Computed values

Compound & Case & Method & Remark & Result \\
\hline
clean (100) surface of TiN & reaction [C5H8O2]H* + RuO4 → [C5H8O2]ORuO2(OH)* at a full inhibitor layer of pivalic acid (bound by tBuCOOH → C5H9O2* + ½ H2; 3.9 per nm²), surface cell area 1.78 nm², p = 10 Pa & transition-state theory on optB88-vdW//r²SCAN+rVV10 & not checked against measurements; an unconfirmed saddle; each molecule is taken to wait as the bound ion; its electronic state is in doubt; the adsorbed precursor is ionized, so this holds only at about one per cell; the reference layer relaxed to a lower form; with estimated vibrations & log10(r$_{net}$ / s⁻¹) per site at 250 °C, competing reactions neglected -5.8 \\
methylated amorphous SiO2 (a model of SiOCH), with 2.8 Si-CH3 and 1.4 OH per nm² & reaction O-[C3H9Si]* + SiH(NMe2)3 → O-SiH(NMe2)2* + [C3H9Si]NMe2 (SiH(NMe2)3 = tris(dimethylamino)silane) at a full inhibitor layer of (dimethylamino)trimethylsilane (bound by SiMe3(NMe2) + H* → SiC3H9* + C2H7N; 0.7 per nm²), 1.45 nm² cell & rev-vdW-DF2//r²SCAN+rVV10 & not checked against measurements; one patch of a glass that a learned potential made; the slab may have a lower form & reaction energy to the adsorbed products, relative to the separated reactants -0.34 eV; overall reaction energy, separated reactants to separated products -0.08 eV \\
bare NiSi(010), in the setting Pnma, whose b is the shortest axis & reaction Hf(NMe2)4 → C8H23HfN4* + H* (by C-H scission; Hf(NMe2)4 = tetrakis(dimethylamido)hafnium) at a full inhibitor layer of aniline (bound by aniline → C6H6N* + H*; 2.7 per nm²), 1.13 nm² cell & optB88-vdW//r²SCAN+rVV10 & not checked against measurements; the slab has a lower form & transition-state energy relative to the separated reactants 0.24 eV; E$_a$ from the adsorbed state 1.56 eV; ΔE$_{TS}$ = E$_{TS}$(with inhibitor) − E$_{TS}$(without inhibitor), best site on each surface 1.81 eV; reaction energy to the adsorbed products, relative to the separated reactants -0.97 eV \\
β-Si3N4(0001) with 6.0 OH and 6.0 NH per nm² & reaction Ru(C6H6)(chd) → Ru(C6H6)* + chd (Ru(C6H6)(chd) = (benzene)(1,3-cyclohexadiene)ruthenium), 1.50 nm² cell, gas at 10 Pa & transition-state theory on rev-vdW-DF2//r²SCAN+rVV10 & this method missed its lab check on sticking probabilities; a higher saddle may lie on the way; a lower path may exist; a structure isn't fully relaxed; the saddle covers only part of the step; the saddle may be that of another motion; the slab has a lower form; with estimated vibrations & log10(r$_{net}$ / s⁻¹) per site at 150 °C, competing reactions neglected -38.3; log10(r$_{net}$ / s⁻¹) per site at 250 °C, competing reactions neglected -31.3; log10(r$_{net}$ / s⁻¹) per site at 350 °C, competing reactions neglected -26.5; log10(r$_{net}$ / s⁻¹) per site at 450 °C, competing reactions neglected -23.1 \\
2×1 reconstruction of the Si$_{0.5}$Ge$_{0.5}$ (100) surface terminated with one hydrogen per dimerized atom & tricarbonyl(2,3-dimethylbutadiene)ruthenium adsorbed, surface cell area 1.22 nm² & ωB97M-V//r²SCAN+rVV10 & not checked against measurements; one random arrangement of the alloy & adsorption energy for molecular (undissociated) adsorption, negative if favorable -0.70 eV \\
W (110), bare & reaction HfCp(NMe2)3 → C11H22HfN3* + H* (by C-H scission; HfCp(NMe2)3 = (cyclopentadienyl)tris(dimethylamido)hafnium) at a full inhibitor layer of (dimethylamino)dimethyl(octyl)silane (bound by SiMe2(nOct)(NMe2) → SiC11H26N* + CH3*; 1.3 per nm²), surface cell area 1.48 nm² & r²SCAN+rVV10 & not checked against measurements & reaction energy to the adsorbed products, relative to the separated reactants -0.27 eV \\
amorphous HfO$_2$ with 6.7 OH per 100 Å² of surface & reaction [C6H4N3]* + HfCp(NMe2)3 → NMe2* + [C6H4N3]Hf(C5H5)(NMe2)2* (HfCp(NMe2)3 = (cyclopentadienyl)tris(dimethylamido)hafnium) at a full inhibitor layer of benzotriazole (bound by benzotriazole + OH* → C6H4N3* + H2O; 4.2 per nm²), surface cell area 1.19 nm², p = 10 Pa & transition-state theory on HSE06-D3(BJ)//r²SCAN+rVV10 & not checked against measurements; a higher saddle may lie on the way; from a constrained structure, not a true saddle; one patch of a glass that a learned potential made; with estimated vibrations & Arrhenius activation energy of the surface reaction starting from the adsorbed state at 250 °C 3.07 eV; lg(k/s⁻¹) for the reaction starting from the adsorbed state, 250 °C -21.5; log10 of the reactive sticking probability at 250 °C -32.5 \\
Mo native oxide, modeled as a-MoO$_3$ with 4.1 OH/nm² & reaction O-[C4H12NSi]* + MoO2Cl2 → O-MoO2Cl* + [C4H12NSi]Cl at a full inhibitor layer of bis(dimethylamino)dimethylsilane (bound by SiMe2(NMe2)2 + H* → SiC4H12N* + C2H7N; 2.0 per nm²), less one molecule per cell,, surface cell area 1.46 nm² & optB88-vdW//r²SCAN+rVV10 & not checked against measurements; one patch of a glass that a learned potential made & transition-state energy relative to the separated reactants 0.66 eV; E$_a$ from the adsorbed state 1.50 eV; reaction energy to the adsorbed products, relative to the separated reactants -0.24 eV; overall reaction energy, separated reactants to separated products 0.75 eV \\
Cu (111), bare & reaction 2 PC8H18O3* → PC8H18O2* + PC8H17O3* + HO* at a full inhibitor layer of octylphosphonic acid (bound by OctPO3H2 → PC8H18O3* + ½ H2; 5.4 per nm²), surface cell area 1.48 nm² & transition-state theory on optB88-vdW//r²SCAN+rVV10 & r2SCAN+rVV10 missed its lab check on layers' densities and losses; a lower path may exist; other bonds change too; the products may lie far above their lowest places; with estimated vibrations & log10(k$_{rev}$/s⁻¹) at 250 °C 8.6 \\
Ru (0001), bare & reaction C3H8ClSi* → CH2* + C2H6ClSi* at a full inhibitor layer of chlorotrimethylsilane (bound by SiMe3Cl → SiC3H8Cl* + ½ H2; 2.5 per nm²), surface cell area 1.57 nm² & r²SCAN+rVV10 & some of the layer's molecules broke further as it was packed & transition-state Bader charge of the reacting Ru atom -0.03 e; transition-state Bader charge of the reacting Si atom 2.79 e; transition-state Bader charge of the reacting C atom -1.09 e \\
Mo (110), bare & reaction MoCl5 → MoCl4* + Cl* at a full inhibitor layer of phenylphosphonic acid (bound by PhPO3H2 → PC6H6O3* + ½ H2; 2.0 per nm²), less one molecule per cell,, surface cell area 1.54 nm² & optB88-vdW//r²SCAN+rVV10 & not checked against measurements & reaction energy to the adsorbed products, relative to the separated reactants -6.51 eV \\
bare Pt(111) & reaction Ru(tmm)(CO)3 → C7H5O3Ru* + H* (by C-H scission; Ru(tmm)(CO)3 = tricarbonyl(trimethylenemethane)ruthenium) at a full inhibitor layer of butylphosphonic acid (bound by BuPO3H2 → PC4H10O3* + ½ H2; 4.8 per nm²), less one molecule per cell,, 1.67 nm² cell & r²SCAN+rVV10 & not checked against measurements; an unconfirmed saddle; the reference layer relaxed to a lower form & transition-state energy relative to the separated reactants 0.43 eV; E$_a$ from the adsorbed state 1.20 eV; ΔE$_{TS}$ = E$_{TS}$(with inhibitor) − E$_{TS}$(without inhibitor), best site on each surface 3.46 eV \\
native-oxide model for ruthenium consisting of a disordered RuO$_2$ layer on Ru(0001) with 3.8 OH per square nanometre & H2O adsorbed on a full inhibitor layer of aniline (bound by aniline + OH* → C6H6N* + H2O; 3.8 per nm²), surface cell area 1.57 nm² & rev-vdW-DF2//r²SCAN+rVV10 & r2SCAN+rVV10 missed its lab check on layers' densities and losses; its electronic state is in doubt; one patch of a glass that a learned potential made & adsorption energy for molecular (undissociated) adsorption, negative if favorable -1.01 eV \\
a-Al$_2$O$_3$ (F coverage: 7.2 nm⁻²) & reaction [C6H6N]H* + Hf(NMe2)4 → [C6H6N]Hf(NMe2)3* + HNMe2 (Hf(NMe2)4 = tetrakis(dimethylamido)hafnium) at a full inhibitor layer of aniline (bound by aniline → aniline*; 0.9 per nm²), surface cell area 1.11 nm², p = 10 Pa & transition-state theory on HSE06-D3(BJ)//r²SCAN+rVV10 & not checked against measurements; an unconfirmed saddle; one patch of a glass that a learned potential made; the slab has a lower form; with estimated vibrations & log10(r$_{net}$ / s⁻¹) per site at 150 °C, competing reactions neglected 4.1; log10(r$_{net}$ / s⁻¹) per site at 250 °C, competing reactions neglected 4.0; log10(r$_{net}$ / s⁻¹) per site at 350 °C, competing reactions neglected 3.1 \\
amorphous TiO$_2$ with 4.1 OH per 100 Å² of surface & reaction O-H* + Ru(EtCp)(NC4H4) → O-Ru(EtCp)* + pyrrole (Ru(EtCp)(NC4H4) = (ethylcyclopentadienyl)(pyrrolyl)ruthenium), surface cell area 1.46 nm², p = 10 Pa & transition-state theory on HSE06-D3(BJ)//r²SCAN+rVV10 & r2SCAN+rVV10 missed its lab check on sticking probabilities; one patch of a glass that a learned potential made & log10(r$_{net}$ / s⁻¹) per site at 150 °C, competing reactions neglected 0.0 \\
bare cubic TaN(100), distorted & reaction [C4H12NSi]* + Hf(NMe2)4 → NMe2* + [C4H12NSi]Hf(NMe2)3* (Hf(NMe2)4 = tetrakis(dimethylamido)hafnium) at a full inhibitor layer of bis(dimethylamino)dimethylsilane (bound by SiMe2(NMe2)2 → SiC4H12N* + C2H6N*; 1.3 per nm²), 1.54 nm² cell, gas at 10 Pa & transition-state theory on r²SCAN+rVV10 & not checked against measurements; from a constrained structure, not a true saddle; its electronic state is in doubt; the final products' energy is unknown; the ideal slab's distortion is peculiar to this cell; with estimated vibrations & log10(r$_{net}$ / s⁻¹) per site at 150 °C, competing reactions neglected -37.1; log10(r$_{net}$ / s⁻¹) per site at 250 °C, competing reactions neglected -31.6; log10(r$_{net}$ / s⁻¹) per site at 350 °C, competing reactions neglected -27.9 \\
OH/H-terminated Si(100)-(2×1) (one of each per dimer, all OH on the same side of the dimer row) & reaction O-H* + HfCp(NMe2)3 → O-Hf(C5H5)(NMe2)2* + HNMe2 (HfCp(NMe2)3 = (cyclopentadienyl)tris(dimethylamido)hafnium), surface cell area 1.18 nm² & r²SCAN+rVV10 & this method missed its lab check on barriers & E$_a$ from the adsorbed state 0.03 eV; transition-state energy relative to the separated reactants -0.96 eV \\
wurtzite CoO(0001) with 5.7 bridging OH per nm² (a model of cobalt's native oxide) & reaction O-H* + Ru(EtCp)2 → O-Ru(EtCp)* + EtCpH (Ru(EtCp)2 = bis(ethylcyclopentadienyl)ruthenium) at a full inhibitor layer of (dimethylamino)trimethylsilane (bound by SiMe3(NMe2) + H* → SiC3H9* + C2H7N; 2.8 per nm²), less one molecule per cell,, 1.40 nm² cell & optB88-vdW//r²SCAN+rVV10 & not checked against measurements; this method nearly closes the oxide's gap & transition-state energy relative to the separated reactants 1.43 eV; E$_a$ from the adsorbed state 2.61 eV; ΔE$_{TS}$ = E$_{TS}$(with inhibitor) − E$_{TS}$(without inhibitor), best site on each surface 0.80 eV; reaction energy to the adsorbed products, relative to the separated reactants 0.52 eV; overall reaction energy, separated reactants to separated products 0.81 eV \\